{"compound": "rhombohedral Sb", "system": "+2% biaxial strain in the (0001) plane, other dimensions held", "method": "optB88-vdW", "energy relative to the unstrained structure [meV per atom]": 8.812, "mean biaxial stress (tension positive) [GPa]": 2.105}
{"compound": "Al₃AsSb₂", "space_group": "P3m1", "system": "+3% uniaxial strain along [0001], other dimensions held", "method": "HSE06@PBE", "computed band gap [eV]": 0.93}